r²SCAN gives BiCu3S4 (I-42m) (at 300 K) a median free path ℓ of the phonons that carry heat of 34 nm, a median velocity of the phonons responsible for heat conduction of 1.6 km/s and a median lifetime of heat-carrying phonons of 19 ps.
r²SCAN predicts that CuAs2O4 (P42/mbc) has a percentage lattice strain Δa/a at 1% volume dilatation of 0.46 and a per cent change in c-axis length for a unit-cell volume change of 1 per cent of 0.08.
r2SCAN+rVV10 predicts that CaHPO3·H2O (P21/c, no. 14) has a pressure coefficient of the highest-frequency mode of -17.2 cm-1/GPa, a Grüneisen parameter of the highest-frequency mode of -0.24, a minimum phonon Gruneisen parameter with a low-frequency cutoff of 50 cm-1 of -2.2 and a bulk modulus (K) of 48 GPa.
r²SCAN predicts that RhPtF6 (P-1, no. 2) (T/K = 600) has a frequency ω at which the normalized cumulative κ_L reaches 50% of 66 cm⁻¹ and a frequency ω at which the normalized cumulative κ_L reaches 90% of 164 cm⁻¹.
r2SCAN and r2SCAN+rVV10 predicts that ZrSiTe4 (Cmc21, no. 36) has a highest LO frequency of the IR-active modes of 351 cm⁻¹.
HSE06 with spin–orbit coupling predicts that electrons in Zn2Sn2SbP3 (C2) has a (PF/τ)_max (300 K) of 9.4 ×10¹⁰ W/(m K² s), a (PF/τ)_max (600 K) of 37 ×10¹⁰ W/(m K² s) and a (PF/τ)_max (900 K) of 73 ×10¹⁰ W/(m K² s).
r²SCAN predicts that InCd2CuS4 (I-42m, no. 121) has a phonon free energy F_ph(50 K) of 33 meV per atom, a phonon free energy F_ph(100 K) of 28 meV per atom, a phonon free energy F_ph(200 K) of 7 meV per atom, a phonon free energy F_ph(298 K) of -24 meV per atom, a phonon free energy F_ph(600 K) of -162 meV per atom and a phonon free energy F_ph(1000 K) of -404 meV per atom.
r2SCAN+rVV10 and r2SCAN predicts that MgBa2S3 (Pnma, no. 62) has a mean polar LO phonon energy of 33 meV.
r2SCAN with spin–orbit coupling predicts that electrons in chalcopyrite CdSnAs2 (I-42d) (remark: The undoped crystal's own electrons and holes change the coefficient by 10 μV/K or more up to 10¹⁸ per cm³ at 600 K and up to 10¹⁹ at 900 K, and the second set's often at heavier doping and lower temperature too. Those values hang on the gap, and on giving electrons and holes the same relaxation time. r2SCAN usually makes a gap too narrow. HSE06 gives these bands a gap of 0.25 eV) has a thermopower at 300 K for a doping level of 1e+18 cm⁻³ of -77 μV/K and a thermopower at 300 K for a doping level of 1e+19 cm⁻³ of -34 μV/K.
r2SCAN+U predicts that Be3Mn4Ge3O12S (P-43n) has an rms vibrational amplitude of beryllium along a single axis at T = 0 K of 0.059 angstrom, an rms vibrational amplitude of manganese along a single axis at T = 0 K of 0.045 angstrom, an rms vibrational amplitude of germanium along a single axis at T = 0 K of 0.036 angstrom, an rms vibrational amplitude of oxygen along a single axis at T = 0 K of 0.057 angstrom and an rms vibrational amplitude of sulfur along a single axis at T = 0 K of 0.052 angstrom.
r2SCAN+rVV10 predicts that ZnKAs (P-6m2, no. 187) (T/K = 300) has a median group velocity v_g of the heat carriers in the most thermally resistive direction of 1.6 km/s and a median heat-carrier lifetime in the least thermally conductive direction of 9.5 ps.
r²SCAN gives Ga5NiLu3 (P-62m, no. 189) a plasma frequency of 3.0 eV, an rms electron speed at E_F of 0.51 ×10⁶ m/s, a density of states at the Fermi level for both spins of 0.25 per eV per atom, an EPC constant λ of 0.22, an electron–phonon transport coupling constant λ_tr of 0.22 and a λ_tr-weighted median phonon energy of 16 meV.